Computed values

We ran r²SCAN+rVV10 on the reaction O-Zr(C5H5)(NMe2)2* + NH3 → O-Zr(NH2)(NMe2)2* + CpH (co-reactant's ligand exchange; following O-H* + ZrCp(NMe2)3 → O-Zr(C5H5)(NMe2)2* + HNMe2; the grafted Zr is bonded to one O of the surface) on SiO2(101) (α-cristobalite, 4.9 single silanols/nm²) (simulation cell of area 1.63 nm²) and found that its zero-point correction to the activation barrier (from the adsorbed state) is -0.20 eV, its zero-point correction to the transition-state energy (relative to the separated reactants) is -0.10 eV, its zero-point correction to the adsorption energy before reaction is 0.10 eV and its zero-point correction to the reaction energy (from the separated reactants to the separated products) is -0.04 eV. We ran r²SCAN+rVV10 on the reaction C(CH3)3* → H* + CH2C(CH3)2(g) (β-hydride elimination; the group's β H atom goes to a surface As atom that is bonded to its site) at two bonded surface atoms (Ga-C(CH3)3 and bare As) on otherwise clean GaAs(111)A-2×2 (1.66 nm² cell) and found that its zero-point correction to the activation barrier is -0.19 eV and its zero-point correction to the reaction energy (to the separated products) is -0.14 eV. We ran r²SCAN+rVV10 on the ligand transfer F* + SiCl4 → Cl* + SiFCl3, which hands Cl to a top Ga atom (originally bonded to 5 F) on amorphous GaF3 (a-GaF3) (cell area 1.39 nm²) (remark: one site of one small amorphous model) and found that its zero-point correction to the activation barrier (from the adsorbed state) is 0.00 eV, its zero-point correction to the transition-state energy (relative to the separated reactants) is 0.01 eV, its zero-point correction to the adsorption energy before reaction is 0.01 eV and its zero-point correction to the reaction energy (from the separated reactants to the separated products) is 0.01 eV. When the etch step *AlF2 + *O + HF(g) + HF(g) → *AlF2-F + *O-H + HF(g) (HF splitting its H-F bond over AlF2 and O, with a second HF as the proton's relay) on fluorinated (0001) surface of α-Al2O3, with terminal and bridging F at 5.1 and 5.1 nm⁻² respectively (in-plane cell area of 1.37 nm²) is calculated with r²SCAN+rVV10 (remark: the molecule first splits at other atoms; the saddle covers only a later part of the step), the zero-point correction to the activation barrier (from the adsorbed state) is 0.02 eV and the zero-point correction to the transition-state energy (relative to the separated reactants) is 0.17 eV. When the reaction Cl* + H* → HCl(g) (recombinative desorption) at two top atoms that face each other across a trough (Ga-Cl and P-H) on (110) surface of GaP, otherwise clean (simulation cell of area 1.25 nm²) is calculated with r²SCAN+rVV10 (remark: the saddle may be that of another motion), the zero-point correction to the activation barrier is -0.04 eV. When the reaction Ga(CH3)3(g) → Ga(CH3)2* + CH3* (dissociative adsorption; Ga(CH3)2 goes to the N atom and CH3 to the Ga atom) at two bonded surface atoms (bare Ga and bare N) on clean In0.25Ga0.75N(10-10) surface (surface supercell of 1.39 nm²) is calculated with r²SCAN+rVV10 (remark: one random arrangement of the alloy; the saddle may be that of another motion), the zero-point correction to the activation barrier (from the adsorbed state) is -0.03 eV and the zero-point correction to the transition-state energy (relative to the separated reactants) is 0.02 eV. When the reaction Al(CH3)3(g) → Al(CH3)2* + CH3* (dissociative adsorption) at two atoms of one trimer (bare As and bare As) on clean InAs(111)B(2×2) slab (surface supercell of 1.92 nm²) is calculated with r²SCAN+rVV10, the zero-point correction to the activation barrier (from the adsorbed state) is 0.01 eV, the zero-point correction to the transition-state energy (relative to the separated reactants) is 0.05 eV and the zero-point correction to the adsorption energy before reaction is 0.04 eV. We ran r²SCAN+rVV10 on the etch step *NH + HF(g) → F (on 1 Mo) + *NH-H (HF splitting its H-F bond; once the site has reacted with 1 HF) on unmodified β-Mo2N(001) surface (cell area 1.44 nm²) (remark: r2SCAN+rVV10's magnetism here may be an artefact; the saddle covers only a later part of the step; the surface is metastable, as it has a lower form) and found that its zero-point correction to the activation barrier (from the adsorbed state) is -0.03 eV and its zero-point correction to the transition-state energy (relative to the separated reactants) is 0.02 eV. We ran r²SCAN+rVV10 on the reaction C2H5* → H* + C2H4(g) (β-hydride elimination; the group's β H atom goes to a surface P atom that is bonded to its site) at two bonded surface atoms (In-C2H5 and bare P) on otherwise clean InP(111)A-2×2 (1.80 nm² cell) and found that its zero-point correction to the activation barrier is -0.18 eV and its zero-point correction to the reaction energy (to the separated products) is -0.14 eV. When the reaction C3H8(g) → CH(CH3)2* + H* (dissociative adsorption; CH(CH3)2 goes to the Al atom and H to the N atom) at two top atoms that face each other across a trough (bare Al and bare N) on clean AlN(10-10) surface (simulation cell of area 1.23 nm²) is calculated with r²SCAN+rVV10, the zero-point correction to the activation barrier (from the adsorbed state) is -0.13 eV, the zero-point correction to the transition-state energy (relative to the separated reactants) is -0.12 eV, the zero-point correction to the adsorption energy before reaction is 0.02 eV and the zero-point correction to the reaction energy (from the separated reactants to the product) is -0.01 eV. When the reaction W(CO)6 → W(CO)5* + CO* (dissociative adsorption) on clean Co(0001) (surface supercell of 0.84 nm²) is calculated with r²SCAN+rVV10, the zero-point correction to the activation barrier (from the adsorbed state) is 0.04 eV, the zero-point correction to the transition-state energy (relative to the separated reactants) is -0.02 eV, the zero-point correction to the adsorption energy before reaction is -0.07 eV and the zero-point correction to the reaction energy (from the separated reactants to the product) is -0.09 eV. We ran r²SCAN+rVV10 on the ligand transfer F* + BBr3 → Br* + BFBr2, which hands Br to a top Zn atom (originally bonded to 5 F) on (110) facet of ZnF2 (cell area 1.65 nm²) and found that its zero-point correction to the activation barrier (from the adsorbed state) is -0.02 eV, its zero-point correction to the transition-state energy (relative to the separated reactants) is 0.02 eV and its zero-point correction to the adsorption energy before reaction is 0.04 eV. We ran r²SCAN+rVV10 on the reaction O-Hf(NEtMe)3* + H2O → O-Hf(NEtMe)2(OH)* + HNEtMe (co-reactant's ligand exchange; following O-H* + Hf(NEtMe)4 → O-Hf(NEtMe)3* + HNEtMe; the grafted Hf is bonded to two O of the surface) on amorphous InGaZnO4 with a surface OH concentration of 6.9 per nm² (surface supercell of 1.16 nm²) (remark: one patch of a glass that a learned potential made; the reference surface relaxed to a lower form) and found that its zero-point correction to the activation barrier (from the adsorbed state) is -0.03 eV, its zero-point correction to the transition-state energy (relative to the separated reactants) is 0.07 eV, its zero-point correction to the adsorption energy before reaction is 0.10 eV and its zero-point correction to the reaction energy (from the separated reactants to the separated products) is 0.06 eV. We ran r²SCAN+rVV10 on the reaction Ti(NMe2)3* → Ti(NMe2)2* + NMe2* (further dissociation; following Ti(NMe2)4 → Ti(NMe2)3* + NMe2*; the grafted Ti is bonded to three O of the surface) on bare anatase TiO2(101) (1.16 nm² cell) and found that its zero-point correction to the activation barrier is -0.03 eV and its zero-point correction to the reaction energy is -0.01 eV. We ran r²SCAN+rVV10 on the reaction O-W(NtBu)2(NMe2)* + H2O → O-W(NtBu)2(OH)* + HNMe2 (co-reactant's ligand exchange; following O-H* + W(NtBu)2(NMe2)2 → O-W(NtBu)2(NMe2)* + HNMe2; the grafted W is bonded to two O of the surface) on hydroxylated monoclinic HfO2(-111), with 2.3 terminal OH and 2.3 bridging OH per nm² (1.31 nm² cell) and found that its zero-point correction to the activation barrier (from the adsorbed state) is -0.09 eV, its zero-point correction to the transition-state energy (relative to the separated reactants) is 0.04 eV, its zero-point correction to the adsorption energy before reaction is 0.12 eV and its zero-point correction to the reaction energy (from the separated reactants to the separated products) is 0.05 eV. When the etch step (*Ge)(*Si)(*SiH)Ge(OH) + H2O(g) + H2O(g) → (*Ge)(*Si)Ge(OH)2 + *SiH2 + H2O(g) (H2O breaking the Ge-Si dimer bond, with a second H2O as the proton's relay) on Si0.5Ge0.5(100)-2×1 with one H saturating the dangling bond of each dimer atom (Ge site, starting neighbours O 1.81 Å, Si 2.40 Å, Si 2.48 Å, Ge 2.45 Å, the 2.48 Å bond breaks, 1.22 nm² surface cell) is calculated with r²SCAN+rVV10 (remark: one random arrangement of the alloy; the saddle covers only part of the step), the zero-point correction to the activation barrier (from the adsorbed state) is -0.12 eV and the zero-point correction to the transition-state energy (relative to the separated reactants) is 0.07 eV.